{"formula": "BaCa2MgSi2O8", "sg": "P-3", "case": "substitutional gallium on the silicon site, 1 in every 6 substituted", "xc": "PBEsol", "total spin moment per cell [Bohr magnetons]": 1, "maximum site-projected spin moment [Bohr magnetons]": 0.289}
{"formula": "rubidium trichlorostannate", "sg": "R-3", "case": "neutral tin antisite on the chlorine site, 30-atom host supercell", "xc": "LDA", "total spin moment per cell [Bohr magnetons]": 1, "maximum site-projected spin moment [Bohr magnetons]": 0.654}
{"formula": "wolframite indium orthotantalate", "sg": "P2/c", "case": "substitutional lutetium on the tantalum site, 1 in every 4 substituted", "xc": "PBEsol", "total spin moment per cell [Bohr magnetons]": 2, "maximum site-projected spin moment [Bohr magnetons]": 0.327}
{"formula": "CrNi7", "sg": "P-6m2", "case": "substitutional palladium on the nickel site (site 3 of 3), 1 in every 21 substituted", "xc": "HISS", "remark": "doubtful: the cells may be in different spin or electronic states, so their differences needn't come from the stated change", "total spin moment per cell [Bohr magnetons]": 29.47}
{"formula": "Rh3Ni", "sg": "Pm-3m", "case": "substitutional zinc on the nickel site, 1 in every 8 substituted", "xc": "HSE06", "remark": "doubtful", "total spin moment per cell [Bohr magnetons]": 24.07}
{"formula": "CaLa2ZrO6", "sg": "R3", "case": "substitutional hafnium on the lanthanum site (site 2 of 2), 1 in every 6 substituted", "xc": "PBEsol", "total spin moment per cell [Bohr magnetons]": 1, "maximum site-projected spin moment [Bohr magnetons]": 0.315}
{"formula": "ordered MgS0.25Se0.75", "sg": "Pmn21", "case": "substitutional phosphorus on the sulfur site, 1 in every 4 substituted", "xc": "PBEsol", "total spin moment per cell [Bohr magnetons]": 1, "maximum site-projected spin moment [Bohr magnetons]": 0.410}
{"formula": "FePtSb6", "sg": "C2/m", "case": "substitutional iridium on the platinum site, 1 in every 4 substituted", "xc": "r2SCAN", "remark": "doubtful: the moment doesn't fit the electron count, so bands are partly filled on this k-mesh", "total spin moment per cell [Bohr magnetons]": 0.750, "maximum site-projected spin moment [Bohr magnetons]": 0.669}
{"formula": "rutile stannic oxide", "sg": "P42/mnm", "case": "substitutional zinc on the tin site, 1 in every 8 substituted", "xc": "MVS", "total spin moment per cell [Bohr magnetons]": 1.942, "maximum site-projected spin moment [Bohr magnetons]": 0.242}
{"formula": "cubic indium digermanate", "case": "substitutional mercury on the indium site, 1 in every 8 substituted", "xc": "PBEsol", "total spin moment per cell [Bohr magnetons]": 1, "maximum site-projected spin moment [Bohr magnetons]": 0.107}
{"formula": "ordered Mg0.4Cd0.6S", "sg": "R3m", "case": "neutral magnesium vacancy defect (site 1 of 2), 30-atom host supercell", "xc": "r2SCAN", "total spin moment per cell [Bohr magnetons]": 1.927, "maximum site-projected spin moment [Bohr magnetons]": 0.354}
{"formula": "BaCaPb", "sg": "Pnma", "case": "substitutional bismuth on the lead site, 1 in every 8 substituted", "xc": "vdW-DF-cx", "remark": "doubtful", "total spin moment per cell [Bohr magnetons]": 0.006, "maximum site-projected spin moment [Bohr magnetons]": 0.001}